Computed values

* a-Ge0.9Si0.1O2/Ge: r²SCAN with hybrid band edges (remark: a learned potential made the glass; this method failed its lab check) CBM of Ge0.9Si0.1O2 relative to Ge 1.56 eV, VBM of Ge relative to Ge0.9Si0.1O2 5.084 eV
* interface between Sc3RuC4 and Ga2AsP(001): r²SCAN with HSE06 band edges (remark: this method failed its lab check) barrier height Φ_Bn 0.76 eV, barrier height Φ_Bp 1.04 eV
* Pm-3m YAg(110) on P-3m1 HfS2(0001): r²SCAN+rVV10 with HSE06 band edges (remark: this method failed a lab check: a barrier's change between two metals on one substrate) barrier height Φ_Bn 0.21 eV, barrier height Φ_Bp 1.63 eV
* interface between CoSi and Si(100), with Ga segregation: r²SCAN with HSE06 band edges (remark: this method failed its lab check) barrier height Φ_Bn 0.68 eV, barrier height Φ_Bp 0.44 eV
* Pm-3m TiRe(110) on P-4m2 CdZnTe2(100) [zincblende (110)]: r²SCAN+rVV10 with HSE06 band edges (remark: this method failed a lab check: a barrier's change between two metals on one substrate) barrier height Φ_Bn 0.30 eV, barrier height Φ_Bp 1.23 eV
* monolayer antimonene on VN(100): r²SCAN+rVV10 with HSE06 band edges (remark: this method failed a lab check: a barrier's change between two contacts, against spectra) barrier height Φ_Bn 0.441 eV, barrier height Φ_Bp 1.028 eV
* face-centered cubic Au(110)/cubic SiGe(110): r²SCAN+rVV10 with HSE06 band edges (remark: this method failed a lab check: a barrier's change between two metals on one substrate) barrier height Φ_Bn 0.76 eV, barrier height Φ_Bp 0.25 eV
* Fm-3m ThN(100) on C2/c GdNbO4(110): r²SCAN+rVV10 with HSE06 band edges (remark: this method failed a lab check: a barrier's change between two metals on one substrate; 4f levels left out) barrier height Φ_Bn 0.53 eV, barrier height Φ_Bp 4.65 eV
* Fe(110) coating on SiO2(001) (α-cristobalite structure): r²SCAN+rVV10 with HSE06 band edges barrier height Φ_Bn 3.15 eV
* orthorhombic AuSn4(010)/SiO2(100) [P4_12_12]: r²SCAN+rVV10 with HSE06 band edges (remark: this method failed a lab check: a barrier's change between two metals on one substrate) barrier height Φ_Bn 3.77 eV, barrier height Φ_Bp 3.78 eV
* CsCl-type HoRh(110)/tetragonal SnO2(110): r²SCAN+rVV10 with HSE06 band edges (remark: this method failed a lab check: a barrier's change between two metals on one substrate; 4f levels left out) barrier height Φ_Bn -0.44 eV, barrier height Φ_Bp 3.29 eV
* Co(0001) on ZnWO4(010) (wolframite structure): r²SCAN+rVV10 with HSE06 band edges barrier height Φ_Bn 0.63 eV